Formula; Symmetry; Case; Theory; Result
RuIrPtNiAl4; Pmmm; Zn substituting for Pt, 1 in 4; PBEsol; "a-axis length 2.974 Å; b-axis length 5.861 Å; lattice parameter c 6.013 Å; ⟨dNN⟩ (dopant site, 14-fold coordination) 2.784 Å; relative change in volume per atom 0.214 %"
Ge2 Li1 N6 Na1 Si2; Cm; C_{N} (next to 2 Ge), dopant: C, 8.33%; PBE; "a-axis length 5.609 Å; b-axis length 9.757 Å; lattice parameter c 5.029 Å; ⟨dNN⟩ (dopant site, 2-fold coordination) 1.875 Å; relative change in volume per atom 1.333 %"
β-AlGaO3; C2/m; -; PBE; "a-axis length 12.28 Å; b-axis length 3.026 Å; lattice parameter c 5.765 Å; volumetric mass density 4.611 g cm⁻³; mean distance to the closest neighbouring atom 1.820 Å; lattice parameter β (conventional cell) 103.3 degrees"
Cd3 S2 Se1; Cm; Bi_{Se} (site 1 of 2), dopant: Bi, 16.7%; PBEsol; "a-axis length 15.65 Å; b-axis length 4.114 Å; lattice parameter c 10.12 Å; ⟨dNN⟩ (dopant site, 4-fold coordination) 2.800 Å; relative change in volume per atom 1.220 %"
Ba3 O9 Sn1 Ti2; Cmm2; -; r²SCAN; "a-axis length 5.696 Å; b-axis length 17.09 Å; lattice parameter c 4.122 Å"
As2 Ga2 Sc1 Ta1; F222; -; PBEsol; "a-axis length 5.087 Å; b-axis length 8.760 Å; lattice parameter c 8.959 Å; volumetric mass density 8.571 g cm⁻³; mean distance to the closest neighbouring atom 2.669 Å; min. internuclear distance 2.661 Å"
ZnTe; F-43m; Bi substituting for Te, 1 in 16; PBE; "a-axis length 6.189 Å; ⟨dNN⟩ (dopant site, 4-fold coordination) 2.685 Å; relative change in volume per atom 0.475 %"
Al1 In1 N1 Sb1; R3m; Sn_{Sb}, 1-in-7 replacement; PBE; "a-axis length 3.898 Å; lattice parameter c 20.19 Å; ⟨dNN⟩ (dopant site, 4-fold coordination) 2.721 Å; relative change in volume per atom -0.590 %"